Simulation summary

Task: estimate the DFT-r2SCAN result for potassium diselenide (K<sub>2</sub>Se<sub>2</sub>) (P-62m, No. 189).
Answer: net magnetic moment μ 0.00 μB per atom

Q: What does DFT-PBE give for TiAl<sub>2</sub> (Cmmm, No. 65)?
A: The net magnetic moment μ is 0.00 μB per atom.

Task: estimate the DFT-r2SCAN result for zinc aluminum selenide (ZnAl<sub>2</sub>Se<sub>4</sub>) (Pm, No. 6).
Answer: net magnetic moment μ 0.00 μB per atom

Q: What does DFT-r2SCAN give for LiCu<sub>5</sub>Si<sub>2</sub> (Amm2, No. 38)?
A: The net magnetic moment μ is 0.00 μB per atom.

Task: estimate the r²SCAN+rVV10 result for NaTlS (P2<sub>1</sub>/m, No. 11).
Answer: net magnetic moment μ 0.00 μB per atom

Task: estimate the DFT-r2SCAN result for ZrBe<sub>2</sub> (Fd-3m, No. 227).
Answer: net magnetic moment μ 0.35 μB per atom

Q: What does r²SCANh give for Cs<sub>2</sub>HfS<sub>3</sub> (Cmcm, No. 63)?
A: The net magnetic moment μ is 0.00 μB per atom.

Task: estimate the r²SCAN+U result for iron(II) oxide (FeO) (I4<sub>1</sub>md, No. 109).
Answer: net magnetic moment μ 0.00 μB per atom

Task: estimate the DFT-PBE result for K<sub>3</sub>VOS<sub>3</sub> (Cmc2<sub>1</sub>, No. 36).
Answer: net magnetic moment μ 0.00 μB per atom

Q: What does r²SCANh give for SrBi<sub>2</sub>Al<sub>2</sub>O<sub>7</sub> (I4/mmm, No. 139)?
A: The net magnetic moment μ is 0.00 μB per atom.

Q: What does DFT-PBE give for SmCrO3 (Imma) (remark: 4f moments left out)?
A: The net magnetic moment μ is 0.00 μB per atom.

Q: What does r²SCANh give for Cd2HfSnO6 (R3)?
A: The net magnetic moment μ is 0.00 μB per atom.

Task: estimate the DFT-PBE result for KNaMgTe<sub>2</sub> (P-1, No. 2).
Answer: net magnetic moment μ 0.00 μB per atom

Q: What does DFT-PBE give for high-cristobalite aluminum phosphate?
A: The net magnetic moment μ is 0.00 μB per atom.

Q: What does r²SCAN+U give for Rb<sub>3</sub>Cr<sub>4</sub>F<sub>12</sub> (R-3m, No. 166)?
A: The net magnetic moment μ is 0.79 μB per atom.

Task: estimate the DFT-PBE result for Ni<sub>2</sub>Te (P4/nmm, No. 129).
Answer: net magnetic moment μ 0.00 μB per atom